| compound | space group | system | theory | result |
|---|---|---|---|---|
| NbMoO4 | P21212 | - | r2SCAN+U | theoretical Kane energy parameter of the lowest vertical band-to-band transition 0.03 eV; theoretical absorption onset offset E<sub>onset</sub> − E<sub>g</sub> 0.28 eV; birefringence at 589 nm 0.140; real refractive index (589 nm) 2.98 |
| CaZr<sub>3</sub>N<sub>4</sub> | Pm-3m, no. 221 | - | r2SCAN, from the optical spectrum | Drude plasma frequency 6.17 eV |
| SnSi3 | I-42d | temperature: 300 | Boltzmann equation in PET-MAD, on a structure that the potential relaxed and DFT didn't | Tr(κ<sub>L</sub>)/3 at room temperature (BTE, ML interatomic potential) 40.30 W/m-K; maximum directional lattice thermal conductivity κ<sub>lat</sub> at room temperature (BTE with MLIP force constants) 41.42 W/m-K; phonon thermal conductivity κ<sub>ph</sub> in the direction where it is lowest, from the Boltzmann equation with an ML potential at room temperature 38.06 W/m-K; anisotropy factor κ<sub>lat</sub>(max)/κ<sub>lat</sub>(min) at room temperature from the BTE with MLIP force constants 1.09; average isotopically pure lattice thermal conductivity at room temperature (BTE, machine-learning potential) 42.80 W/m-K; average phonon broadening relative to mode frequency at room temperature from the BTE with a machine-learning force field 0.42 % |
| LiInSiS<sub>4</sub> | Imma, no. 74 | - | r2SCAN+rVV10 | theoretical energy gap 0.72 eV |
| Mg<sub>2</sub>AlF<sub>7</sub> | C2/m, no. 12 | temperature: 300, grain: 20 | Boltzmann equation in r2SCAN | mean κ<sub>lat</sub> at room temperature obtained by solving the phonon Boltzmann equation with r2SCAN force constants 7.56 W/m-K; 300 K lattice thermal conductivity (LTC) in the lowest-κ direction from r2SCAN Boltzmann transport calculations 3.32 W/m-K; ratio of maximum to minimum directional lattice thermal conductivity at room temperature from the Boltzmann transport equation with the r2SCAN functional 3.63; average phonon broadening relative to mode frequency at room temperature from the BTE with the r2SCAN functional 2.74 %; ratio of coherence conductivity κ<sub>c</sub> to total lattice thermal conductivity κ<sub>L</sub> at room temperature (BTE with the r2SCAN functional) 7.85 %; average lattice thermal conductivity at room temperature for a grain size of 20 nm (r2SCAN) 4.1 W/m-K |
| BaYAlTiO<sub>6</sub> | Pc, no. 7 | (010) slab | r²SCAN | surface energy 1.13 J/m² |
| Mo<sub>2</sub>TcSi | P4<sub>2</sub>/mmc, no. 131 | (111) slab | r²SCAN | work function Φ 4.25 eV |
| GdCuO<sub>2</sub> | R-3m, no. 166 | temperature: 300 | HSE | relative contribution of four-phonon processes to the scattering of heat-carrying modes at room temperature, from the Boltzmann transport equation with HSE06 8.6 %; Λ at κ<sub>cum</sub>/κ<sub>L</sub> = 0.5 (HSE06 phonon BTE, 300 K) 216.3 nm |
| Sr<sub>4</sub>Al<sub>2</sub>Ir<sub>2</sub>SbAsO<sub>6</sub> | P4mm, no. 99 | - | r²SCAN | cell volume per atom 15.6 A^3/atom |
| BeZn<sub>3</sub>Al<sub>4</sub>Sb<sub>4</sub>Te<sub>4</sub> | Pm, no. 6 | anion: Te | r2SCAN+rVV10 | hydrolysis energy (forming H<sub>2</sub>Te) -1.72 eV per H₂O |
| Sr<sub>9</sub>Y<sub>2</sub>O<sub>12</sub> | P-3m1, no. 164 | - | HSE | theoretical smallest direct band-gap energy E<sub>g</sub>,dir 4.98 eV |
| Rb<sub>4</sub>Sr<sub>3</sub>Bi(CO<sub>3</sub>)<sub>4</sub>SF<sub>3</sub> | Pmm2, no. 25 | - | HSE06 with spin-orbit coupling | difference between the minimum direct gap and the fundamental gap (HSE06+SOC) 0.02 eV |
| Ge4SeS3 | P-1 | - | r2SCAN+D4 | modulus of rigidity (G) 21 GPa; E 51 GPa |
| ZnBe31O32 | I-4m2 | temperature: 300 | Boltzmann equation in r2SCAN | mean κ<sub>lat</sub> at room temperature obtained by solving the phonon Boltzmann equation with r2SCAN force constants 88.07 W/m-K; smallest principal value of the lattice thermal conductivity tensor at room temperature calculated with the r²SCAN functional 76.9 W/m-K; ratio of maximum to minimum directional lattice thermal conductivity at room temperature from the Boltzmann transport equation with the r2SCAN functional 1.44; average phonon broadening relative to mode frequency at room temperature from the BTE with the r2SCAN functional 0.21 % |
| CuGaGe<sub>2</sub>P<sub>4</sub> | I-4, no. 82 | temperature: 300 | Boltzmann equation in PET-MAD, on a structure that the potential relaxed and DFT didn't | relative coherence contribution to the lattice thermal conductivity at room temperature (BTE, machine-learned potential) 0.39 %; 4ph share of the total scattering rate of heat-carrying phonons at room temperature (phonon BTE with an ML potential) 11.7 %; mean free path above which phonons carry half of the heat at room temperature (Boltzmann transport, machine-learned potential) 333.8 nm; aa component of the lattice thermal conductivity tensor at room temperature (phonon Boltzmann equation, ML interatomic potential) 34.44 W/m-K; κ<sub>lat</sub> along the b axis at room temperature from the phonon Boltzmann equation with a machine-learned potential 34.44 W/m-K; κ<sub>L</sub>,c(300 K) from MLIP + phonon BTE 33.61 W/m-K |
| GaAlS<sub>3</sub> | Cc, no. 9 | - | r²SCAN | E<sub>f</sub> -1.03 eV atom⁻¹ |
| Ta<sub>6</sub>InSb | Pm-3, no. 200 | - | GGA-PBEsol | E<sub>f</sub> -0.03 eV atom⁻¹ |
| YBiTe<sub>3</sub> | R-3m, no. 166 | temperature: 600, bands: hse06, carriers: holes, doping: 19 | AMSET without the carriers' screening of phonons (r2SCAN's bands fitted to HSE06's, without spin-orbit coupling) | μ<sub>h</sub> (AMSET, 600 K) 4 cm²/(V s); AMSET hole mobility along the second-best axis at 600 K 6 cm²/(V s); relative contribution of polar optical phonons to hole scattering in the pure crystal at 600 K 92 %; intrinsic hole–polar-phonon scattering rate at 600 K 257.7 per ps; μ<sub>h</sub> (p = 10¹⁹ cm⁻³, 600 K, AMSET) 4 cm²/(V s); hole conductivity σ<sub>p</sub> from AMSET (10¹⁹ holes/cm³, 600 K) 7 S/cm |
| Cu<sub>3</sub>ZnScTe<sub>4</sub> | P-43m, no. 215 | - | r²SCAN | cell volume per atom 25.5 A^3/atom |
| spinel ZnSc<sub>2</sub>S<sub>4</sub> | - | temperature: 300, mass of: Zn, mass: 24.3 | Boltzmann equation in the hybrid HSE06, with Zn's mass set to 24.3 | off-diagonal share of the phonon thermal conductivity at room temperature in an HSE06 BTE calculation with the mass of one atomic species changed 3.78 %; relative contribution of four-phonon processes to the scattering of heat-carrying modes at room temperature, from the HSE06 Boltzmann transport equation with the atomic mass of one element modified 5.7 %; 50% heat accumulation mean free path Λ<sub>50</sub> at room temperature from the Boltzmann transport equation (HSE06, mass substitution on one element) 105.6 nm; a-axis lattice thermal conductivity at room temperature (BTE, HSE06, atomic mass of one element modified) 10.43 W/m-K; κ<sub>L</sub> along b at room temperature (BTE, HSE06, one element's mass modified) 10.43 W/m-K; HSE06 phonon thermal conductivity in the c direction at room temperature from the Boltzmann transport equation with the mass of one atomic species changed 10.43 W/m-K |
| Nb3O7F | Pmmn | (100) surface | r²SCAN | surface energy 0.63 J/m² |
| GeSiBr | P6<sub>3</sub>/mmc, no. 194 | (0001) slab | r2SCAN+rVV10 | surface energy 0.12 J/m² |
| Y2Si7O2 | R-3m | - | r²SCAN | E<sub>f</sub> -1.28 eV atom⁻¹ |
| NaCa<sub>2</sub>Y<sub>2</sub>AsS<sub>4</sub> | C2/m, no. 12 | - | r2SCAN+rVV10 | cell volume per atom 23.0 A^3/atom |